Calculated properties

Within PBEsol, the (11-20) facet of molybdenum manganese gallium carbide Mo$_3$MnGa$_2$C$_2$ (P3m1) (film 6.0 angstroms in thickness) is found to have a work function of 4.13 eV.